## reaction MoCp(CO)2(NO)* → MoCp(CO)(NO)* + CO* on Mo(321) precovered with 10.8 NH per nm², 1.67 nm² of surface per periodic cell
r2SCAN+rVV10//rev-vdW-DF2 results
remark: the same calculation in rev-vdW-DF2 missed its lab check on clean surfaces' barriers; the saddle has no imaginary mode on a rigid slab; an earlier saddle may be higher; the top lies below the separated reactants or products
transition-state energy referenced to the vapour-phase reactant: -2.40 eV

## reaction Ru(CH2CHCH2)2(cod)* → Ru(CH2CHCH2)(CH2CCH2)(cod)* + H* on Ru(0001) precovered with 7.5 CO per nm², 1.59 nm² cell, cod: 1,5-cyclooctadiene
RPBE//rev-vdW-DF2 results
remark: any barrier to entering the layer is left out
transition-state energy referenced to the vapour-phase reactant: 2.10 eV

## N₂H₄* decomposition to 2 NH₂* on the (211) surface of iridium already carrying 1.6 cyclopentadienyl (Cp) groups per square nanometer, 1.82 nm² of surface per periodic cell
rev-vdW-DF2 results
remark: this method missed its lab check on clean surfaces' barriers; any barrier to entering the layer is left out
transition-state energy referenced to the vapour-phase reactant: -1.44 eV